Within DFT (LDA), MoPtS$_{4}$ in P$\bar{6}$m2 is found to have an average DOS within approximately ±0.2 eV of the Fermi level of 0.541 states/eV per atom.
Mg$_{4}$O$_{8}$PbSi in F$\bar{4}$3m was studied in MACE-MPA-0 (machine-learned potential), where its isotropic shear modulus μ (Hill approximation) equals 71.70 GPa, its Hill-averaged Young's modulus equals 184.3 GPa, its stiffness matrix element C11 equals 213.3 GPa, its stiffness matrix element C12 equals 108.1 GPa, its stiffness matrix element C44 equals 88.22 GPa and its Poisson's ratio (Hill) equals 0.285.
C$_{2}$Pb$_{5}$Si in P3m1 (-1.5% (0001) biaxial strain) was studied in DFT-PBEsol, where its average DOS within approximately ±0.2 eV of the Fermi level equals 0.491 states/eV per atom, its energy difference ΔE with respect to the unstrained lattice equals 4.673 meV atom⁻¹ and its avg. in-plane stress (+ = tension) equals -2.142 GPa.
Within r2SCAN0, ordered Hf$_{0.75}$Ti$_{0.25}$O$_{2}$ in P$\bar{4}$m2 (lattice fixed to that of Hf$_{3}$ZrO$_{8}$) is found to have a calculated band gap of 4.79 eV.